{"compound": "Al7 Ga5", "space_group": "C2/m", "system": "(100) slab, 6.6 Å film", "method": "DFT (r2SCAN)", "⟨dNN⟩ [Å]": 2.823, "film thickness (nucleus to nucleus) [Å]": 5.075, "shortest nearest-neighbor distance [Å]": 2.812}
{"compound": "indium arsenate", "space_group": "I4_1/amd", "method": "r2SCAN+rVV10", "directionally averaged hole effective mass (harmonic mean) [m0]": 3.133}
{"compound": "Co5 Pd3", "space_group": "I4/mmm", "method": "DFT (PBEsol)", "DOS within ~0.4 eV of EF [states/eV per atom]": 1.117, "spin polarisation in the vicinity of the Fermi level [%]": -70.59, "Hill shear modulus [GPa]": 107.5, "Young's modulus E in the Hill approximation [GPa]": 276.6, "elastic tensor component C11 [GPa]": 393.4, "elastic tensor component C12 [GPa]": 95.87}
{"compound": "Ag3 P1 Se4", "space_group": "P-43n", "system": "neutral oxygen in an interstitial position, 32-atom cell, from the pure elements", "method": "SevenNet-0 (machine-learned potential)", "formation enthalpy [eV]": 0.78}
{"compound": "As2 Hf1 Sb2 Zr3", "space_group": "P3m1", "system": "neutral hafnium antisite on the antimony site (next to 3 Hf and 3 Zr), 32-atom cell, from the pure elements", "method": "DFT (r2SCAN)", "formation enthalpy [eV]": 5.05}
{"compound": "Ag1 Au2 Zn4", "space_group": "R-3m", "system": "(0001) slab, 6.9 Å film", "method": "DFT (PBEsol)", "remark": "doubtful", "work function [eV]": 4.22}
{"compound": "NbWS2Se2", "space_group": "Cm", "system": "As substituting for S (site 3 of 4), 1 in 8", "method": "rVV10", "remark": "doubtful: it relaxed to a cell whose proportions differ from the given one's by over 8%", "DOS within ~0.4 eV of EF [states/eV per atom]": 0.520}
{"compound": "As2 V3", "space_group": "P4/m", "method": "r2SCAN+rVV10", "remark": "doubtful", "DOS within ~0.4 eV of EF [states/eV per atom]": 0.592, "spin polarisation in the vicinity of the Fermi level [%]": 7.65, "maximum spin magnetic moment on a single atom [μB]": 1.899}
{"compound": "magnesium iodide", "space_group": "R-3m", "system": "sheet, 1 layer", "method": "rVV10", "cleavage energy Ecl [J/m2]": 0.25}
{"compound": "γ′-tetracobalt nitride", "system": "carbon-on-nitrogen substitution, 1 in 8", "method": "PET-OMat-S (machine-learned potential)", "ΔE_sub [eV]": 0.70}
{"compound": "Al1 Au2 Zr3", "space_group": "I4_1/amd", "method": "hybrid DFT (HSE06)", "computed E_gap (HOMO-LUMO) [eV]": 0.000}
{"compound": "In1 Li2 Mg1", "space_group": "Fm-3m", "method": "r2SCAN+SOC", "DOS within ~0.4 eV of EF [states/eV per atom]": 0.274}
{"compound": "Bi4 S1 Y5", "space_group": "I4/m", "system": "(001) slab, 9.2 Å film", "method": "MVS", "DOS within ~0.2 eV of EF [states/eV per atom]": 0.269}
{"compound": "Co1 Mo1 Ni2 Si5", "space_group": "I-4m2", "method": "HISS", "DOS within ~0.2 eV of EF [states/eV per atom]": 0.252}
{"compound": "marcasite-type ruthenium diphosphide", "method": "DFT (r2SCAN)", "formation energy per atom [eV per atom]": -0.69}
{"compound": "BaSnNb2O8", "space_group": "P-1", "system": "neutral Nb vacancy, 36-atom cell", "method": "BLYP", "total spin moment per cell [μB]": 1, "maximum spin magnetic moment on a single atom [μB]": 0.376}
{"compound": "Te4 Ti1 Zr1", "space_group": "P2/m", "system": "antimony-on-zirconium substitution, 1 in 4", "method": "DFT-LDA", "remark": "doubtful: it includes the strain energy of another functional's geometry", "ΔE_sub [eV]": 2.98}
{"compound": "Au2 Cs1 Rb1 S4", "space_group": "P4/m", "method": "DFT-LDA", "remark": "doubtful: it includes the strain energy of another functional's geometry", "formation energy per atom [eV per atom]": -0.68}
{"compound": "Np1 Os2 Si2", "space_group": "I4/mmm", "method": "DFT (PBEsol)", "computed energy band gap [eV]": 0.00}
{"compound": "Cu4 Ga1 La1", "space_group": "F-43m", "system": "zinc-on-copper substitution, 1 in 16", "method": "hybrid DFT (HSE06)", "remark": "doubtful: it includes the strain energy of another functional's geometry", "ΔE_sub [eV]": 0.35}
{"compound": "CrCo5", "space_group": "Cm", "method": "MEAM (force field)", "Hill shear modulus [GPa]": 68.84, "Young's modulus E in the Hill approximation [GPa]": 185.5, "Poisson's ratio from the Hill-averaged bulk and shear moduli": 0.347, "polycrystalline longitudinal sound velocity [km/s]": 5.832, "polycrystalline transverse sound velocity [km/s]": 2.821, "elastic Debye temperature θD [K]": 423.2}
{"compound": "Bi2 Ge3 O9", "space_group": "P6_3/m", "system": "hydrogen-on-oxygen substitution (next to 1 Ge), 1 in 18", "method": "hybrid DFT (HSE06)", "lattice parameter a [Å]": 7.149, "unit-cell parameter c [Å]": 10.17, "mean dopant–nearest-neighbour distance [Å]": 1.537, "relative variation of the volume per atom [%]": 3.262}
{"compound": "Cu2 Ge1 Hg1 S2 Se2", "space_group": "Fmm2", "system": "zinc-on-mercury substitution, 1 in 4", "method": "optPBE-vdW", "remark": "doubtful: it includes the strain energy of another functional's geometry", "ΔE_sub [eV]": -1.18}
{"compound": "In2MnTeO8", "space_group": "Cmmm", "system": "(010) surface, 10.4 Å film", "method": "HISS", "ionisation energy [eV]": 8.98}